| Compound | Space group | System | Theory | Remark | Result |
|---|---|---|---|---|---|
| CsLuW2O8 | P2/c, no. 13 | hole transport | r2SCAN + SOC | The holes are so heavy that they may hop rather than move in bands, which the calculation assumes | highest power factor over relaxation time (300 K) 5.1 ×10¹⁰ W/(m K² s); highest power factor over relaxation time (600 K) 6.9 ×10¹⁰ W/(m K² s); highest power factor over relaxation time (900 K) 6.6 ×10¹⁰ W/(m K² s) |
| K2NaYF6 | Fm-3m, no. 225 | n-type conduction | r2SCAN + SOC | - | highest power factor over relaxation time (300 K) 3.1 ×10¹⁰ W/(m K² s); highest power factor over relaxation time (600 K) 8.8 ×10¹⁰ W/(m K² s); highest power factor over relaxation time (900 K) 16 ×10¹⁰ W/(m K² s) |
| Li3Ag2Ge3 | Pn-3m, no. 224 | hole transport | HSE06 + SOC | - | highest power factor over relaxation time (300 K) 8.3 ×10¹⁰ W/(m K² s); highest power factor over relaxation time (600 K) 9.3 ×10¹⁰ W/(m K² s); highest power factor over relaxation time (900 K) 2.8 ×10¹⁰ W/(m K² s) |
| ScNiP | Pnma, no. 62 | n-type conduction | r2SCAN + SOC | The undoped crystal's own electrons and holes change the coefficient by 10 μV/K or more up to 10²⁰ per cm³ at 300 K, up to 10²¹ at 600 K and up to 10²¹ at 900 K, and the second set's often at heavier doping and lower temperature too. Those values hang on the overlap, and on giving electrons and holes the same relaxation time. r2SCAN can close a real gap. HSE06 gives these bands no gap | highest power factor over relaxation time (300 K) 16 ×10¹⁰ W/(m K² s); highest power factor over relaxation time (600 K) 39 ×10¹⁰ W/(m K² s); highest power factor over relaxation time (900 K) 44 ×10¹⁰ W/(m K² s) |
| GaGeO3 | P-31m | electrons | r2SCAN + SOC | - | highest power factor over relaxation time (300 K) 2.3 ×10¹⁰ W/(m K² s); highest power factor over relaxation time (600 K) 6.2 ×10¹⁰ W/(m K² s); highest power factor over relaxation time (900 K) 11 ×10¹⁰ W/(m K² s) |
| KErO2 | R-3m, no. 166 | n-type conduction | HSE | - | highest power factor over relaxation time (300 K) 13 ×10¹⁰ W/(m K² s); highest power factor over relaxation time (600 K) 39 ×10¹⁰ W/(m K² s); highest power factor over relaxation time (900 K) 70 ×10¹⁰ W/(m K² s) |
| MgZn2S3 | Imm2, no. 44 | n-type conduction | r2SCAN + SOC | - | highest power factor over relaxation time (300 K) 1.9 ×10¹⁰ W/(m K² s); highest power factor over relaxation time (600 K) 5.3 ×10¹⁰ W/(m K² s); highest power factor over relaxation time (900 K) 9.6 ×10¹⁰ W/(m K² s) |
| Ti3O3N2 | Cmcm, no. 63 | n-type conduction | HSE06 + SOC | - | highest power factor over relaxation time (with a coefficient of at least 100 microvolt per K, 300 K) 11 ×10¹⁰ W/(m K² s) |
| ZnGa2Te3Se | P1, no. 1 | hole transport | r2SCAN + SOC | - | highest power factor over relaxation time (with a coefficient of at least 100 microvolt per K, 300 K) 4.7 ×10¹⁰ W/(m K² s); highest power factor over relaxation time (with a coefficient of at least 100 microvolt per K, 600 K) 22 ×10¹⁰ W/(m K² s) |
| IrPTe | P213 | holes | r2SCAN + SOC | The undoped crystal's own electrons and holes change the coefficient by 10 μV/K or more up to 10¹⁸ per cm³ at 900 K, and the second set's often at heavier doping and lower temperature too. Those values hang on the gap, and on giving electrons and holes the same relaxation time. r2SCAN usually makes a gap too narrow. HSE06 gives these bands a gap of 1.45 eV | highest power factor over relaxation time (with a coefficient of at least 100 microvolt per K, 300 K) 17 ×10¹⁰ W/(m K² s) |
| YCu2ScO2Se2 | P4mm, no. 99 | hole transport | HSE06 + SOC | - | highest power factor over relaxation time (with a coefficient of at least 100 microvolt per K, 300 K) 26 ×10¹⁰ W/(m K² s) |
| anorthite (CaAl2Si2O8) | P-1, no. 2 | n-type conduction | r2SCAN + SOC | - | highest power factor over relaxation time (300 K) 2.9 ×10¹⁰ W/(m K² s); highest power factor over relaxation time (600 K) 7.9 ×10¹⁰ W/(m K² s); highest power factor over relaxation time (900 K) 15 ×10¹⁰ W/(m K² s) |
| LiBa2AlS4 | P21/m, no. 11 | n-type conduction | r2SCAN + SOC | - | highest power factor over relaxation time (300 K) 3.3 ×10¹⁰ W/(m K² s); highest power factor over relaxation time (600 K) 9.2 ×10¹⁰ W/(m K² s); highest power factor over relaxation time (900 K) 17 ×10¹⁰ W/(m K² s) |
| NaSmS2 | R-3m, no. 166 | n-type conduction | HSE | - | highest power factor over relaxation time (300 K) 12 ×10¹⁰ W/(m K² s); highest power factor over relaxation time (600 K) 32 ×10¹⁰ W/(m K² s); highest power factor over relaxation time (900 K) 59 ×10¹⁰ W/(m K² s) |
| Ba2SrMoO6 | C2/m, no. 12 | n-type conduction | r2SCAN + SOC | - | highest power factor over relaxation time (300 K) 13 ×10¹⁰ W/(m K² s); highest power factor over relaxation time (600 K) 33 ×10¹⁰ W/(m K² s); highest power factor over relaxation time (900 K) 44 ×10¹⁰ W/(m K² s) |
| Cd2Ge2As3P | C2 | holes | r2SCAN + SOC | The undoped crystal's own electrons and holes change the coefficient by 10 μV/K or more up to 10¹⁸ per cm³ at 600 K and up to 10¹⁹ at 900 K, and the second set's often at heavier doping and lower temperature too. Those values hang on the gap, and on giving electrons and holes the same relaxation time. r2SCAN usually makes a gap too narrow. HSE06 gives these bands a gap of 0.83 eV | highest power factor over relaxation time (with a coefficient of at least 100 microvolt per K, 300 K) 5.7 ×10¹⁰ W/(m K² s); highest power factor over relaxation time (with a coefficient of at least 100 microvolt per K, 600 K) 27 ×10¹⁰ W/(m K² s) |